DFT results

At the DFT-r2SCAN level, HfTiW2O8 (space group Cm) shows an energy of mixing from HfWO4 and TiWO4 in the C2/m structure of 10.14 meV/atom.